{"formula": "cubic diindium trioxide", "case": "substitutional Ga impurity at the In site, charge +1, spin 1/2, on the In site with 6 O at a mean 2.18 Å, about C1 symmetry, nucleus: In with 6 O at 2.12 to 2.23 Å, 2.23 Å from the atom with the most spin", "xc": "r2SCAN on HSE06 geometries", "remark": "the isotropic part lacks core polarization", "indium-115 isotropic HFC constant [MHz]": -168, "axial component of the ¹¹⁵In hyperfine tensor, (A∥ − a_iso)/2 [MHz]": -3.86}
{"formula": "InGaZnO4", "sg": "P2/m", "case": "Zn on Ga's site next to Zn on Ga's site, Ga and Zn ordered in rows, charge 0, spin 1, about C2h symmetry, nucleus: In with 6 O at 2.16 to 2.21 Å, 3.27 Å from the atom with the most spin, mean of 2 alike", "xc": "HSE06 hybrid DFT", "remark": "the isotropic part lacks core polarization", "indium-115 isotropic HFC constant [MHz]": -8.07, "axial component of the ¹¹⁵In hyperfine tensor, (A∥ − a_iso)/2 [MHz]": -0.05}